Calculated properties

| Crystal | Space group | Method | Result |
|---|---|---|---|
| scandium zinc silicide ScZn₁₁Si | C2/m, no. 12 | r²SCAN | density of states at the Fermi level 0.23 per eV per atom |
| Zr₂CuGa₃ intermetallic | P6₃/mmc, no. 194 | r²SCAN | formation energy -0.54 eV per atom |
| Sr₂Ge₃O₈ | C2/m, no. 12 | r²SCAN | Ge–O nearest-neighbor distance 1.86 Å; Sr–O nearest-neighbor distance 2.40 Å |
| cesium plutonium fluoride Cs₃PuF₇ | Cm, no. 8 | r2SCAN+U | energy separation between the spin-up and spin-down valence band maxima 1.17 eV; spin splitting between the conduction band edges 0.92 eV |